DFT results

Formula, Symmetry, System, Functional, Remark, Result
CaSbO3, R-3, +4.5% shear strain between [11-20] and [0001], DFT-r2SCAN, -, median of the optical transition energies 6.489 eV; strain energy per atom 4.717 meV/atom; shear stress 2.408 GPa
Co4NiCu3, R-3m, under 7.5 GPa pressure, EAM (force field), -, cell volume per atom 10.9 Å^3/atom
C12H4P2Se2, P-1, under 4 GPa pressure, HSEsol, -, calculated direct band gap 0.875 eV
NiAu2Cu5, Pmmm, on the lattice of NiZn2Cu5, DFT-PBEsol, -, electronic DOS in a window of about ±0.2 eV centered on the Fermi energy 0.376 states/eV per atom
PbCrF6, R-3, -, PET-OMat-S (machine-learned potential), -, G_VRH 9.88 GPa; VRH Young's modulus 22.01 GPa; C11 21.88 GPa; C12 -5.35 GPa; C13 8.10 GPa; C33 30.89 GPa
Mg4Ir8Al3Si, Pm-3m, -, SevenNet-l3i5 (machine-learned potential), -, ΔE_f -0.66 eV atom⁻¹
TaRuCu3Pt, Cm, Cm atomic arrangement with 42% mixed pairs, PBEsol+SOC, doubtful: it includes the strain energy of another functional's geometry, ΔE_f -0.06 eV atom⁻¹
LaW2SiGeC, P4mm, -, DFT-HSE06, -, bulk modulus B 188 GPa
BaCd4GeSi2, P4/mmm, -, DFT-r2SCAN, -, calculated electronic band gap 0.00 eV
ordered ZnS0.75Te0.25, Pm, -, DFT-PBEsol, without LO-TO splitting, highest phonon wavenumber at q = 0 (without LO–TO splitting) 323 cm⁻¹
Pt3Ni, P4/mmm, +0.8% uniaxial strain along [001], PBEsol+SOC, -, net magnetic moment μ 0.30 μB/atom
InWN3, Pmc21, "+3% equibiaxial strain in (001), other strain components zero", AK13, -, onset of the high-absorption region (α ≥ 10/μm) 2.120 eV; reflectance R at λ = 589 nm 36.19 %; refractive index n (λ = 589 nm) 3.966; extinction coefficient k at 589 nm 0.449; refractive index n (λ = 193 nm) 1.945; extinction coefficient k at 193 nm 1.575
LaMnAl6, P4/mmm, magnetic moments reversed on every other (001) plane, r²SCAN+rVV10, doubtful: it includes the strain energy of another functional's geometry, ΔE vs. FM start 17.96 meV per Mn atom
Hf6AlGaN, P3m1, -, DFT-HSE06, -, ΔE_f -0.59 eV atom⁻¹
Nb2N, I41/amd, at the lattice parameters of Mo2N, DFT-PBEsol, -, electronic DOS in a window of about ±0.2 eV centered on the Fermi energy 0.466 states/eV per atom
Cs2TcF6, P-3m1, -, DFT (LDA), -, electronic DOS in a window of about ±0.2 eV centered on the Fermi energy 1.778 states/eV per atom
Mg2Au3Ag4, C2/m, under 20 GPa pressure, DFT-HSE06, -, electronic DOS in a window of about ±0.2 eV centered on the Fermi energy 0.206 states/eV per atom
BiSF, P3m1, -, r²SCAN+D3(BJ), -, lattice parameter a 4.009 Å; ρ 7.160 g cm⁻³; avg. NN distance r_NN 2.531 Å
La5P4Sb, C2/m, +1% biaxial strain in the (001) plane, PET-OMat-S (machine-learned potential), -, strain energy per atom 2.229 meV/atom; mean in-plane stress σ_∥ (positive = tensile) 1.217 GPa
Nb3MoN2, P3m1, -, DFT-PBEsol, -, ΔE_f -0.77 eV atom⁻¹
CaPdSn2, Cmcm, -, DFT-PBEsol, -, electronic DOS in a window of about ±0.2 eV centered on the Fermi energy 0.346 states/eV per atom
CdAl2HfO6, P-6m2, -, DFT (LDA), -, ΔE_f -2.41 eV atom⁻¹
MnFe2CoNi, P4mm, -, DFT-r2SCAN, doubtful: it includes the strain energy of another functional's geometry, ΔE_f 0.12 eV atom⁻¹
CsKI2O6, Pm, -, vdW-DF-cx, -, reciprocal of the direction-averaged inverse hole effective mass 1.000 m₀